[PET-MAD-S 1.6+D3(BJ) (machine-learned potential)] ZrSe2I2 [C2/m]: wavenumber of the lowest-lying optical phonon at the Brillouin zone centre (negative if imaginary) = 44.12 1/cm
[GGA-PBEsol] HfNb2IrO8 [Cmmm]: wavenumber of the lowest-lying optical phonon at the Brillouin zone centre (negative if imaginary) = 87.84 1/cm
[EAM (force field)] PtAu5Cu6 [Immm, #71]: wavenumber of the lowest-lying optical phonon at the Brillouin zone centre (negative if imaginary) = 60.60 1/cm
[SevenNet-l3i5 (machine-learned potential)] HgZn2SSe2 [I-4m2, #119]: wavenumber of the lowest-lying optical phonon at the Brillouin zone centre (negative if imaginary) = 30.98 1/cm
[PET-MAD-S 1.6 (machine-learned potential)] Mg3Sc4Al [P4/mmm, #123]: wavenumber of the lowest-lying optical phonon at the Brillouin zone centre (negative if imaginary) = 108.7 1/cm
[rVV10] RhClI2 [C2/m, #12]: wavenumber of the lowest-lying optical phonon at the Brillouin zone centre (negative if imaginary) = 47.43 1/cm
[MACE-MPA-0 (machine-learned potential)] Mn2Fe3Pd [C2/m, #12]: wavenumber of the lowest-lying optical phonon at the Brillouin zone centre (negative if imaginary) = 116.1 1/cm
[GGA-PBEsol] CrMn2C [Cmcm, #63]: wavenumber of the lowest-lying optical phonon at the Brillouin zone centre (negative if imaginary) = 156.4 1/cm
[GGA-PBEsol] Fe2Ge [P-62m]: wavenumber of the lowest-lying optical phonon at the Brillouin zone centre (negative if imaginary) = 84.64 1/cm
[GGA-PBEsol] Cs2PdS2 [Immm, #71]: wavenumber of the lowest-lying optical phonon at the Brillouin zone centre (negative if imaginary) = 46.66 1/cm
[PET-OMat-S (machine-learned potential)] RhCo4Al5 [P4/mmm, #123]: wavenumber of the lowest-lying optical phonon at the Brillouin zone centre (negative if imaginary) = 94.47 1/cm
[EAM (force field)] MgPd5Ag4 [P4/mmm, #123] (remark: doubtful: it relaxed to a cell whose proportions differ from the given one's by over 8%): wavenumber of the lowest-lying optical phonon at the Brillouin zone centre (negative if imaginary) = 49.40 1/cm